Computed values

delta-LiV2O5 (Cmcm) was studied in PBE0, where its formation energy from the elements equals -2.50 eV per atom.
Within r²SCAN, NaCaPt6Ag2B2 (No. 191) is found to have a formation energy from the elements of -0.55 eV per atom.
Within HSE06, NaTlSr3O4 (R-3m) is found to have a calculated lowest direct bandgap of 2.92 eV and a calculated fundamental gap including spin–orbit effects of 2.75 eV.
Ba2Fe2GeO7 (No. 4) was studied in r2SCAN+U, where its bulk modulus B equals 83 GPa.